First-principles data

* reaction IrCp(CO)2* → Ir(CO)2* + (Cp)* on Ir(100): harmonic transition-state theory on rev-vdW-DF2 (remark: this method missed its lab check on barriers; an adsorbate's ring lies on the surface, and has nearly left its metal; it probably has a faster way to split) log10(k1/s⁻¹), forward step, T = 200 °C 5.5, log10(k1/s⁻¹), forward step, T = 300 °C 6.8, log10(k1/s⁻¹), forward step, T = 400 °C 7.8